{"formula": "7.5 S/nm² adsorbed on the initially bare 4H-SiC (11-20) surface", "case": "reaction H2S(g) → S(surface) + H2(g), cell area 1.07 nm²", "xc": "HSE06//r²SCAN+rVV10", "remark": "r2SCAN+rVV10 missed its lab check on metals", "mean differential reaction energy over the range from zero to this coverage [eV]": -1.10}
{"formula": "short-circuited Pt(001)/KNbO3(001)/Pt(001) capacitor with a tetragonal P4mm film", "case": "thickness 16 cation planes, terminations NbO2 (bottom) and KO (top), fcc Pt strained to fit the film, abrupt monodomain, upward polarization reached by spontaneous reversal of an initially downward one, plane 1 at the bottom interface", "xc": "r²SCAN+rVV10", "remark": "not checked against measurements", "out-of-plane polar displacement of cations relative to anions in cation layer 1 [Å]": 0.03, "out-of-plane polar displacement of cations relative to anions in cation layer 2 [Å]": 0.14, "out-of-plane polar displacement of cations relative to anions in cation layer 3 [Å]": 0.16, "out-of-plane polar displacement of cations relative to anions in cation layer 4 [Å]": 0.11, "out-of-plane polar displacement of cations relative to anions in cation layer 5 [Å]": 0.16, "out-of-plane polar displacement of cations relative to anions in cation layer 6 [Å]": 0.11}
{"formula": "GaN (gallium(III) nitride)", "case": "interstitial W (W_i), charge +2, spin 1, about Cs symmetry, nucleus: Ga with 4 N at 1.89 to 2.05 Å and 1 Ga at 2.62 Å, 3.25 Å from the atom with the most spin, mean of 2 alike", "xc": "r²SCAN on HSE06 geometries", "remark": "the isotropic part lacks core polarization; in a test radical the isotropic part was over 25% off the all-electron value", "A_iso(⁶⁹Ga) [MHz]": 38.2, "⁶⁹Ga anisotropic hyperfine parameter b (A∥ = a + 2b) [MHz]": 1.65}
{"formula": "rearranged form of amorphous InGaZnO4 with OH", "case": "recoil ejection of Ga from the surface, kick along the outward normal to the Ga atom, which has 4 Ga-O bonds to the surface and lies 1.74 Å below the highest atom, 1.16 nm² cell at 0 K, one trajectory after a recoil of 16.41 eV", "xc": "r²SCAN molecular dynamics", "remark": "a learned potential made the glass", "maximum restoring force on the Ga atom [eV/Å]": 5.84, "upward displacement of the Ga atom at maximum force [Å]": 1.42, "ejection angle from the surface normal as the Ga clears the surface [°]": 12, "E_kin,∥(Ga) on clearing the surface [eV]": 0.06, "slab kinetic energy at the moment of Ga escape [eV]": 2.16, "max atomic displacement (slab atoms, at the time of Ga escape) [Å]": 1.83}
{"formula": "amorphous indium gallium zinc oxide with an atomic ratio of In:Ga:Zn = 3:2:1", "case": "Zn atom (neighbours O at 1.97, 2.01, 2.06, 2.10 and 2.16 Å; nearest metal Ga at 3.01 Å), quenched sample no. 6, free of defects", "xc": "r2SCAN meta-GGA", "remark": "not checked against measurements; a learned potential made the glass", "Zn 1s binding energy shift in the initial-state approximation, relative to the Zn mean in the pristine film [eV]": -0.09}
{"formula": "HfO2 (hafnia)", "sg": "Pca21", "case": "defect pair of Ti on the Hf site and Sc on the Hf site (Ti_Hf–Sc_Hf), charge 0, spin 1/2, about C1 symmetry, nucleus: O with 1 Ti at 2.03 Å, 1 Hf at 2.30 Å and 1 Sc at 2.38 Å, with the most spin", "xc": "DD-PBE0 on HSE06 geometries", "remark": "a lower, rearranged state exists; the electron may be partly the host's own", "isotropic ¹⁷O hyperfine constant A_iso [MHz]": -45.7, "anisotropic part b of the ¹⁷O hyperfine interaction (A∥ = a_iso + 2b) [MHz]": -122, "¹⁷O NQCC [MHz]": -13.1, "integrated spin magnetization in the atom's Voronoi volume [electrons]": 0.813}
{"formula": "LaF3(0001)", "case": "ligand transfer F* + AlH(CH3)2 → H* + AlF(CH3)2, which hands H to a top La atom (originally bonded to 9 F), cell area 1.33 nm²", "xc": "r²SCAN+rVV10", "remark": "other bonds change too", "new H–La bond length in the product [Å]": 2.40}
{"formula": "hydrogen adatom on the (211) face of rhodium with a pre-existing adlayer of 2.2 2,4-pentanedionate ligands per nm²", "case": "1.78 nm² cell, acac: acetylacetonate", "xc": "rev-vdW-DF2", "remark": "this method missed its lab check on clean surfaces", "formation energy relative to H2(g) [eV]": -0.43}
{"formula": "a-Al2O3 with OH coverage of 7.2 nm⁻²", "case": "surface O atom (bonded to H and 2 Al, and to Hf of the adsorbate; donating an H bond to O; 1.4 Å below the adsorbate-free surface's top heavy atom) beside intact adsorbed Hf(OEt)4, coverage 0.45 × 10¹⁴ cm⁻²", "xc": "PBEsol ΔSCF on r²SCAN+rVV10 geometries", "remark": "its lab check passed, but had no case like this; one small patch, and a learned potential made the glass; the surface is metastable, as it has a lower form; a bond of the surface opens", "BE(O 1s) relative to E_vac of the surface prior to adsorption (single-line experimental calibration) [eV]": 537.03, "O 1s chemical shift referenced to the substrate's own O 1s line [eV]": 0.98}
{"formula": "amorphous indium gallium zinc oxide with an atomic ratio of In:Ga:Zn = 5:1:3", "case": "metal with a share of the trapped electrons at an O vacancy (charge 0)", "xc": "r2SCAN meta-GGA", "remark": "such values missed their lab check; a learned potential made the glass; some sites may ionize in a larger cell; some sites aren't minima in HSE06", "absolute ⁶⁷Zn C_Q (mean of 8 sites where that metal is Zn) [MHz]": 18.8, "unsigned ⁶⁷Zn QCC (C_Q), min. over 8 Zn sites [MHz]": 10.3, "⁶⁷Zn NMR quadrupolar coupling magnitude abs(C_Q), highest of 8 Zn sites [MHz]": 30.5, "standard deviation (1σ) of the magnitude of the ⁶⁷Zn quadrupolar coupling constant C_Q over 8 Zn sites [MHz]": 9.0}
{"formula": "Ga-Zn-O in the amorphous phase (Ga:Zn at. ratio 2:1)", "case": "Zn atom (bonded to 3 O; to 4 O without the defect; 1.75 Å from the defect) at an O vacancy (charge 0; the missing O was bonded to 2 Ga and 1 Zn; nearest metals Ga at 1.6 Å, Zn at 1.8 Å, Ga at 2.3 Å, Ga at 2.5 Å and Zn at 3.4 Å)", "xc": "r2SCAN meta-GGA", "remark": "such values missed their lab check; a learned potential made the glass", "⁶⁷Zn NMR quadrupolar coupling parameter C_Q [MHz]": 11.9, "quadrupolar asymmetry parameter η_Q": 0.39}
{"formula": "hydroxylated wurtzite ZnO(10-10) with 3.0 terminal OH, 3.0 bridging OH and 3.0 H2O per nm²", "case": "C atom (in C9H24HfN3; bonded to 3 H and N; 2.5 Å above the adsorbate-free surface's top heavy atom) of the adsorbed product of the step O-H* + Hf(NEtMe)4 → O-Hf(NEtMe)3* + HNEtMe, coverage 0.75 × 10¹⁴ cm⁻²", "xc": "r²SCAN on r²SCAN+rVV10 geometries", "remark": "the product may have lower forms", "initial-state Bader charge of C (no core hole) [e]": 0.30, "net Bader charge of the core-ionized carbon atom, core-hole charge included [e]": -0.74, "ΔN_Bader of the adsorbate (core-hole state minus ground state, overestimates charge transfer)": 0.09}
{"formula": "In-Ga-O in the amorphous phase (In:Ga at. ratio 1:5)", "case": "Ga atom (bonded to 5 O at 1.83 to 2.19 Å), quenched sample no. 3, free of defects", "xc": "HSE06 on r²SCAN geometries", "remark": "such values missed their lab check; a learned potential made the glass", "C_Q (e²qQ/h) of ⁷¹Ga [MHz]": 19.0}
{"formula": "reaction SiH3CH3* → SiH2CH3* + H* on Si-terminated MnP-type RhSi(011) (axes b < a < c) precovered with 4.4 PF3 per nm²", "case": "A = 1.58 nm²", "xc": "harmonic transition-state theory on optB88-vdW//rev-vdW-DF2", "remark": "the same calculation in rev-vdW-DF2 missed its lab check on clean surfaces' barriers; any barrier to entering the layer is left out", "base-10 logarithm of the reaction probability per incident gas molecule at 300 °C, if not blocked by the layer": -2.9}
{"formula": "clean GaAs(110) surface", "case": "C atom (bonded to 3 H and Ga; C-Ga 2.01 Å; one of 2 alike) of intact adsorbed GaMe3, coverage 0.74 × 10¹⁴ cm⁻²", "xc": "PBEsol ΔSCF on r²SCAN+rVV10 geometries", "remark": "not checked against measurements; at best metastable, as a reacted form is lower", "shift in carbon 1s binding energy from that of carbon bonded to 3 H and Ga in trimethylgallium vapour [eV]": -1.51}
{"formula": "As2Se3 (arsenic selenide)", "sg": "C2/m", "case": "interstitial Co (Co_i)", "xc": "DD-RSH-CAM", "remark": "a lower state may be missing; a further charge may be stable; this method missed its lab check", "highest thermodynamically stable charge state [e]": 2, "lowest charge state that is stable [e]": 0.00}
{"formula": "Si (silicon)", "case": "Bi at a substitutional site (Bi_Si), charge 0, spin 1/2, about Td symmetry, nucleus: Si with 4 Si at 2.36 Å, 6.8 Å from the atom with the most spin, mean of 4 alike", "xc": "HSE06 hybrid DFT", "remark": "the cell is far too small for this state; the isotropic part lacks core polarization", "²⁹Si isotropic hf coupling (A_xx + A_yy + A_zz)/3 [MHz]": -6.46, "b(²⁹Si) (A∥ = a + 2b) [MHz]": -0.13}
{"formula": "amorphous Ga-Zn oxide (Ga:Zn = 1:5)", "case": "O atom (bonded to 4 Zn; 3.28 Å from the defect) at interstitial H (charge -1; as H on metal; nearest metals Zn at 1.7 Å, Ga at 1.8 Å, Zn at 2.2 Å, Zn at 3.0 Å and Zn at 3.1 Å)", "xc": "HSE06 on r²SCAN geometries", "remark": "such values missed their lab check; a learned potential made the glass; usually not the lowest form at this charge; the sign means little, as η is near 1", "¹⁷O quadrupole coupling constant (C_Q) [MHz]": 2.11}
{"formula": "a shorted capacitor of polar (Pca21) HfO2 (001) between W(110) electrodes", "case": "8 cation planes thick, bcc W strained to fit the film, abrupt single-domain model, polarization counted from cubic fluorite, with 1/2 O added for each outermost cation at its top interface, at the bottom electrode", "xc": "r²SCAN+rVV10", "remark": "this method missed its lab check; includes any change in the interface's bonding", "n-type Schottky barrier for P away from the electrode relative to P toward it [eV]": -0.50, "effective screening length of the metal–ferroelectric interface [Å]": -0.038}
{"formula": "Mo (molybdenum)", "sg": "Im-3m", "case": "Os diffusing by the vacancy mechanism, on the Mo sublattice, in a pair with one Mo vacancy", "xc": "RPBE on r²SCAN geometries", "remark": "the same calculation in r2SCAN missed its lab check on differences between solutes", "diffusion activation energy at the equilibrium vacancy concentration [eV]": 3.61, "activation energy for diffusion with a frozen-in vacancy concentration [eV]": 0.82}
{"formula": "(001)-(2×1) surface of Ge, clean away from the reaction site", "case": "reaction PHC(CH3)3* → PC(CH3)3* + H* (decomposition of an adsorbed fragment; the group's H moves to a surface Ge atom that is bonded to its site, and its P atom bonds to a surface Ge atom that is bonded to its site) at neighbouring atoms of two dimers in one row (Ge-PHC(CH3)3 and Ge-H), surface supercell of 2.56 nm²", "xc": "rev-vdW-DF2//r²SCAN+rVV10", "remark": "r2SCAN+rVV10 missed its lab check on barriers", "activation energy [eV]": 0.83, "activation energy for the back reaction [eV]": 0.66}
{"formula": "low quartz (silicon dioxide)", "case": "defect pair of interstitial H and P on the Si site (H_i–P_Si), M_tot = 1 μ_B at q = +1, M_tot = 0 μ_B at q = 0, metastable state at q = +1", "xc": "HSE06 hybrid DFT", "remark": "one charge is never the lowest (negative U); the carrier changes its orbital on the way; one vibration describes it poorly; such barriers missed their lab check, and real ones can be far lower", "Marcus activation energy for hole capture by the defect in charge state 0 [eV]": 0.04}
{"formula": "amorphous indium gallium zinc oxide with an atomic ratio of In:Ga:Zn = 1:2:1", "case": "O atom (of those within 4 Å) whose 1s level changes most at an O vacancy (charge +2)", "xc": "LAK ΔSCF on r²SCAN geometries", "remark": "not checked against measurements; a learned potential made the glass; without the cell's charged background, about 0.2 eV higher per unit of positive charge; some sites aren't minima in HSE06; some sites include a lasting rearrangement of the glass", "O 1s core-level shift (CLS) from the mean O 1s binding energy of the defect-free film, averaged over the 3 sites with 2 In and 1 Ga nearest neighbours [eV]": -0.19, "O 1s core-level shift (CLS) from the mean O 1s binding energy of the defect-free film, averaged over the 3 sites with 1 In and 2 Ga nearest neighbours [eV]": 0.43, "mean O 1s core-level binding-energy shift over the 4 sites bonded to 1 In, 2 Ga and 1 Zn (relative to the O mean in the defect-free film) [eV]": 0.89}
{"formula": "GeS2 with an amorphous structure", "case": "one Kr atom, guest at the saddle point, in the migration bottleneck of one glass model, centred 1.85 Å from the nearest atom before gas insertion, tightest contact Kr to S 3.29 Å", "xc": "r²SCAN+rVV10", "remark": "a learned potential made the glass", "highest harmonic frequency of the guest (host atoms fixed) [cm-1]": 100, "2nd highest guest harmonic frequency in the frozen-host approximation [cm-1]": 50}
{"formula": "diamond (carbon)", "case": "defect pair of Mg at a substitutional site and Be at a substitutional site (Mg_C–Be_C), charge 0, spin 1, about C3v symmetry, nucleus: C with 4 C at 1.53 to 1.55 Å, 2.38 Å from the atom with the most spin, mean of 3 alike", "xc": "HSE06 hybrid DFT", "A(¹³C) principal value (smallest in magnitude) [MHz]": 9.09, "A(¹³C) principal value (second largest in magnitude) [MHz]": 9.24, "largest-magnitude principal value of the ¹³C hyperfine tensor [MHz]": 15.6, "core contribution to A_iso(¹³C) [MHz]": -2.05}
{"formula": "a shorted capacitor of polar (Pca21) HfO2 (111) between Ru(0001) electrodes", "case": "6 cation planes thick, hcp Ru strained to fit the film, abrupt single-domain model, polarization counted from cubic fluorite, with 1/2 O removed for each outermost cation at its top interface, polarized away from the top interface", "xc": "TASK on r²SCAN+rVV10 geometries", "remark": "not checked against measurements", "Φ_n(top interface) − Φ_n(stoichiometric top interface) [eV]": -0.21}
{"formula": "La adatom on ThSi2-structured LaSi2(101) with Si termination", "case": "most stable rearrangement of the surface atoms found with 1×1 periodicity", "xc": "RPBE + transition-state theory with r²SCAN vibrations", "remark": "the same calculation in r2SCAN missed its lab check on pure metals' adatoms; its lowest form is La on Si's site plus Si adatom; a lower path may exist; this form of the face wouldn't be stable in equilibrium", "lg D_defect (D in cm²/s, 300 °C, ⊥ [010])": -10.5, "decimal logarithm of the thickness-weighted surface mass diffusivity δD in cm³/s at 100 °C, across [010], in the stoichiometric crystal": -39.0, "decimal logarithm of the thickness-weighted surface mass diffusivity δD in cm³/s at 300 °C, across [010], in the stoichiometric crystal": -28.7, "decimal logarithm of the thickness-weighted surface mass diffusivity δD in cm³/s at 400 °C, across [010], in the stoichiometric crystal": -25.9}
{"formula": "F-43m SiGe host with vanadium incorporated at 3.12% of the silicon lattice positions (7.3×10²⁰ cm⁻³)", "case": "ordered alloy, neutral dopants in a periodic supercell, undoped r2SCAN lattice parameters, without SOC", "xc": "r2SCAN meta-GGA", "remark": "not checked against measurements", "mag. moment/dopant [Bohr magnetons]": 2.49, "local magnetic moment of V [Bohr magnetons]": 2.11, "mag. moment on the atoms bonded to V [Bohr magnetons]": -0.13}
{"formula": "P replacing one Si atom near the interface of the HfSiO4/Si(001) stack after H addition", "case": "interface 1 (HfSiO4 on the upper Si(001) face), 3.2 Å into the Si", "xc": "r2SCAN meta-GGA", "remark": "one site in one model; shallow levels aren't counted; its depth differs with its charge", "preferred charge state for a Fermi level at the Si valence-band edge [e]": 2, "defect charge state with the Fermi level at the Si conduction band edge [e]": 0.00}
{"formula": "diffusion of the pair of substitutional P and a vacancy on Cu sites along the Σ5 (310)[001] symmetric tilt grain boundary in θ-CuAl2", "xc": "DFT (PBEsol)", "remark": "not checked against measurements; a lower path may exist", "migration barrier along [001] [eV]": 1.34}
{"formula": "ordered Mg0.5Zn0.5Se", "sg": "P-4m2", "case": "P on the Se site (P_Se), atomically ordered alloy", "xc": "HSE06 hybrid DFT", "nearest-neighbour P–Se distance, charge state +3 [Å]": 2.30, "off-center displacement of P (charge state +3) [Å]": 1.92, "nearest-neighbour P–Se distance, charge state +2 [Å]": 2.27, "off-center displacement of P (charge state +2) [Å]": 1.20, "nearest-neighbour P–Zn distance, charge state +1 [Å]": 2.37, "off-center displacement of P (charge state +1) [Å]": 0.69}
{"formula": "Ga-Zn-O in the amorphous phase (Ga:Zn at. ratio 5:1)", "case": "O atom (bonded to 2 Ga and 1 Zn; 3.18 Å from the defect) at an O vacancy holding one H (charge +1; as H on metal; the missing O was bonded to 3 Ga; nearest metals Ga at 1.7 Å, Ga at 2.3 Å, Ga at 2.5 Å, Ga at 2.9 Å and Ga at 3.3 Å)", "xc": "r2SCAN meta-GGA", "remark": "such values missed their lab check; a learned potential made the glass", "¹⁷O quadrupole coupling constant (C_Q) [MHz]": 6.38, "quadrupolar asymmetry parameter η_Q": 0.27}